uranium dibismuthide (P4/nmm), (100) slab, 11.0 Å thick; GGA-PBEsol (remark: not the ground state); net magnetization 0.67 μB/atom
indium(III) sulfide (R$\bar{3}$c), substitutional Bi on the In site, 1 out of 16; HSE; substitution energy E$_{sub}$ 1.12 eV
SrCF (C2/m), (010) slab, 6.1 Å thick; r²SCAN; electron affinity (EA) 0.70 eV
GaAlSeS (P3m1), 2D sheet, 1L; N12-SX (remark: doubtful); electron affinity (EA) 3.04 eV
ordered BaGa$_{1.5}$Al$_{0.5}$ (Fmmm), substitutional K on the Ba site (next to 4 Al and 8 Ga), 1 out of 8; HSE; substitution energy E$_{sub}$ 1.44 eV
TiPdGe (P$\bar{6}$2m), substitutional Sb on the Pd site, 1 out of 9; GGA-PBEsol; substitution energy E$_{sub}$ 2.62 eV
La$_{4}$RuCu$_{3}$ (Pmm2); GGA-PBEsol; B$_{0}$ 58 GPa
KMnF2Cl2 (C2/m); PBEsol+DMFT (remark: not the ground state); largest long-lived d-shell local moment in the paramagnetic state 3.951 Bohr magnetons; highest instantaneous on-site magnetic moment of the d electrons 4.016 Bohr magnetons
NiBi$_{2}$ (Pa$\bar{3}$), (110) slab, 9.2 Å thick; rev-vdW-DF2; density of electronic states g(E) within roughly 0.2 eV on either side of the Fermi level 0.577 states/eV per atom
ordered In$_{0.4}$Al$_{0.6}$N (R3m), neutral Al vacancy (site 2 of 3), periodic cell with 40 atoms; r²SCAN (remark: doubtful); largest on-site spin moment 0.554 Bohr magnetons
ordered HfS$_{0.75}$Se$_{1.25}$ (P3m1), substitutional P on the Se site (site 4 of 5), 1 out of 20; r2SCAN+D3(BJ) (remark: doubtful: the moment doesn't fit the electron count, so bands are partly filled on this k-mesh); net magnetic moment of the simulation cell (spin only) 0.544 Bohr magnetons; largest on-site spin moment 0.112 Bohr magnetons
Ba$_{2}$Mg$_{4}$InGa$_{3}$ (P$\bar{4}$m2), substitutional Zn on the In site, 1 out of 4; GGA-PBEsol; density of electronic states g(E) within roughly 0.4 eV on either side of the Fermi level 0.661 states/eV per atom
HfTi3C2Se2 (P3m1), B substituting for C (next to 3 Hf and 3 Ti), 1 in 8; r²SCAN; a 3.324 angstrom; c lattice constant 11.84 angstrom; mean dopant–neighbour distance over the 6 closest atoms 2.270 angstrom; atomic volume change ΔΩ/Ω$_{0}$ 0.660 %
Ba2OHI, (100) film, about 12 Å thick (on the ordered crystal's own axes), with Ca for the outermost Ba; sX-LDA; electron affinity (EA) 1.94 eV
YCu$_{3}$Al$_{2}$ (Cmcm), neutral Y-on-Al antisite, periodic cell with 24 atoms; GGA-PBEsol; density of electronic states g(E) within roughly 0.4 eV on either side of the Fermi level 0.464 states/eV per atom
CuAl$_{2}$Se$_{4}$ (I$\bar{4}$2m), (101) slab, 19.1 Å thick; HSE; work function Φ 6.18 eV